Computed values

Q: What does rev-vdW-DF2 give for PtSeTe (P-6m2)?
A: The density is 9.590 g/cm3, the average distance from each atom to its closest neighbor is 2.662 Å, the a-axis length is 3.726 Å, the unit cell dimension c is 11.57 Å and the mean Pt-site bond distance (CN = 6) is 2.662 Å.

Task: estimate the SCAN result for ZrLaNO2 (I2_12_12_1).
Answer: electron effective mass 0.67 m_0

Task: estimate the PBEsol result for RbLaAu4O8 (I-4) (-2.4% biaxial strain in the (001) plane).
Answer: elastic strain energy 8.113 meV per atom and mean biaxial stress (tension positive) -3.590 GPa

Task: estimate the LDA result for Pb2C (Imma).
Answer: enthalpy of formation 0.8 eV atom⁻¹